DFT results

GGA-PBEsol gives a Sc substitutional on Ta in Ta$_2$Ti$_2$C$_3$ (No. 2) (1 in 8) a DOS near E$_F$ (about ±0.4 eV) of 0.328 states/eV per atom. r²SCAN gives AlB2-type MgB2 (P6/mmm) a DOS near E$_F$ (about ±0.4 eV) of 0.218 states/eV per atom.